Simulation summary

rhombohedral Y3ScO6 (space group R-3, No. 148); r2SCAN shifted to the HSE06 gap; RI (long-wavelength limit): 1.91; electronic contribution to the dielectric constant: 3.65; real part of the complex refractive index at 589 nm: 1.94; birefringence Δn at long wavelengths: 0.007; refractive-index anisotropy at 589 nm: 0.007; Abbe's number: 44
monoclinic BeSiAsP (space group Cc, No. 9); r2SCAN shifted to the HSE06 gap; RI (long-wavelength limit): 2.99; electronic contribution to the dielectric constant: 8.93; real part of the complex refractive index at 589 nm: 3.24; birefringence Δn at long wavelengths: 0.035; refractive-index anisotropy at 589 nm: 0.053; direct absorption edge (α = 1 μm⁻¹): 2.98 eV
triclinic CuC5N2H5I (space group P-1, No. 2); r2SCAN+rVV10 shifted to the HSE06 gap; RI (long-wavelength limit): 2.09; electronic contribution to the dielectric constant: 4.35; real part of the complex refractive index at 589 nm: 2.34; birefringence Δn at long wavelengths: 0.465; refractive-index anisotropy at 589 nm: 0.963; direct absorption edge (α = 1 μm⁻¹): 1.70 eV
monoclinic NpB2O6 (space group C2, No. 5); r2SCAN+rVV10 shifted to the HSE06 gap; RI (long-wavelength limit): 1.75; electronic contribution to the dielectric constant: 3.08; real part of the complex refractive index at 589 nm: 1.78; birefringence Δn at long wavelengths: 0.107; refractive-index anisotropy at 589 nm: 0.104; Abbe's number: 44
tetragonal Mg6NiCoO8 (space group P4/mmm, No. 123); r2SCAN+U shifted to the HSE06 gap; RI (long-wavelength limit): 1.81; electronic contribution to the dielectric constant: 3.26; real part of the complex refractive index at 589 nm: 1.83; birefringence Δn at long wavelengths: 0.030; refractive-index anisotropy at 589 nm: 0.037; Abbe's number: 43
tetragonal Cs3Sn2I2Cl5 (space group I4/mmm, No. 139); r2SCAN+rVV10 shifted to the HSE06 gap; RI (long-wavelength limit): 2.11; electronic contribution to the dielectric constant: 4.47; real part of the complex refractive index at 589 nm: 2.30; birefringence Δn at long wavelengths: 0.016; refractive-index anisotropy at 589 nm: 0.061; direct absorption edge (α = 1 μm⁻¹): 1.79 eV
monoclinic LiBiP2O7 (space group P21, No. 4); r2SCAN shifted to the HSE06 gap+SOC; RI (long-wavelength limit): 1.78; electronic contribution to the dielectric constant: 3.15; real part of the complex refractive index at 589 nm: 1.81; birefringence Δn at long wavelengths: 0.051; refractive-index anisotropy at 589 nm: 0.054; Abbe's number: 32
RaZn2Si2O7 (space group Cmcm); r2SCAN shifted to the HSE06 gap; RI (long-wavelength limit): 1.67; electronic contribution to the dielectric constant: 2.80; real part of the complex refractive index at 589 nm: 1.69; birefringence Δn at long wavelengths: 0.032; refractive-index anisotropy at 589 nm: 0.034; Abbe's number: 60
monoclinic Sr2SnSe4 (space group P21/c, No. 14); r2SCAN+rVV10 shifted to the HSE06 gap; RI (long-wavelength limit): 2.50; electronic contribution to the dielectric constant: 6.23; real part of the complex refractive index at 589 nm: 2.83; birefringence Δn at long wavelengths: 0.170; refractive-index anisotropy at 589 nm: 0.374; direct absorption edge (α = 1 μm⁻¹): 2.18 eV
InTa(PO4)2(SO4) (space group Cc); r2SCAN shifted to the HSE06 gap; RI (long-wavelength limit): 1.66; electronic contribution to the dielectric constant: 2.77; real part of the complex refractive index at 589 nm: 1.69; birefringence Δn at long wavelengths: 0.025; refractive-index anisotropy at 589 nm: 0.029; Abbe's number: 39
BiTiBO5 (space group C2/c); r2SCAN shifted to the HSE06 gap; RI (long-wavelength limit): 2.36; electronic contribution to the dielectric constant: 5.58; real part of the complex refractive index at 589 nm: 2.47; birefringence Δn at long wavelengths: 0.062; refractive-index anisotropy at 589 nm: 0.065; Abbe's number: 16
rhombohedral NaInS2 (space group R-3m, No. 166); r2SCAN shifted to the HSE06 gap; RI (long-wavelength limit): 2.34; electronic contribution to the dielectric constant: 5.45; real part of the complex refractive index at 589 nm: 2.45; birefringence Δn at long wavelengths: 0.098; refractive-index anisotropy at 589 nm: 0.121; Abbe's number: 16
TlInCr2O8 (space group P-3m1); r2SCAN shifted to the HSE06 gap; RI (long-wavelength limit): 2.03; electronic contribution to the dielectric constant: 4.13; real part of the complex refractive index at 589 nm: 2.12; birefringence Δn at long wavelengths: 0.021; refractive-index anisotropy at 589 nm: 0.012; Abbe's number: 15
monoclinic BaTe3O8 (space group C2/c, No. 15); r2SCAN shifted to the HSE06 gap; RI (long-wavelength limit): 1.98; electronic contribution to the dielectric constant: 3.93; real part of the complex refractive index at 589 nm: 2.03; birefringence Δn at long wavelengths: 0.136; refractive-index anisotropy at 589 nm: 0.148; Abbe's number: 26
orthorhombic Rb3CoO4 (space group Imm2, No. 44); r2SCAN+U shifted to the HSE06 gap; RI (long-wavelength limit): 1.82; electronic contribution to the dielectric constant: 3.31; real part of the complex refractive index at 589 nm: 1.91; birefringence Δn at long wavelengths: 0.011; refractive-index anisotropy at 589 nm: 0.012; Abbe's number: 9.9
tetragonal NaCuIn2S4 (space group I-4, No. 82); r2SCAN shifted to the HSE06 gap; RI (long-wavelength limit): 2.38; electronic contribution to the dielectric constant: 5.67; real part of the complex refractive index at 589 nm: 2.66; birefringence Δn at long wavelengths: 0.053; refractive-index anisotropy at 589 nm: 0.161; direct absorption edge (α = 1 μm⁻¹): 1.85 eV